First-principles data

| Formula | System | Theory | Remark | Result |
|---|---|---|---|---|
| gas-phase reaction MoCl5(py) → MoCl5 + pyridine | py: pyridine | PBE0-D3(BJ) | this method missed its lab check | bond dissociation enthalpy at 298 K 106.4 kJ/mol; reaction entropy at 298 K and 1 bar 170 J/(mol K) |
| θ-alumina | interstitial Cl (Cl_i) diffusion, path: the lowest for long-range travel along one line, charge -1 | HSE06 | not checked against measurements | lowest principal value of the saddle's elastic dipole less the ground state's orientation average (positive if it expands the crystal) -16.8 eV; middle principal value of the saddle's elastic dipole less the ground state's orientation average (positive if it expands the crystal) -2.8 eV; highest principal value of the saddle's elastic dipole less the ground state's orientation average (positive if it expands the crystal) 16.1 eV |
| amorphous SiO2 surface with OH at an areal density of 4.1 nm⁻² | C atom (in a molecule with no bond to the surface; bonded to 2 H, C and S) of intact adsorbed HexSH, θ = 0.69 nm⁻² | PBEsol ΔSCF on r2SCAN+rVV10 geometries | its lab check passed, but had no case like this; one small patch, and a learned potential made the glass; the surface is metastable, as it has a lower form | core-level C 1s binding energy (from the vacuum level of the adsorbate-free surface, calibrated to one measured line) 291.06 eV |
| decomposition of adsorbed Rh(C2H5)(PF3)2 to adsorbed Rh(PF3)2 and adsorbed C2H5 on Al/Rh-terminated RhAl(110) | - | optB88-vdW//rev-vdW-DF2 | this method puts whole depositions too far uphill | reaction energy (each species adsorbed separately) -0.41 eV |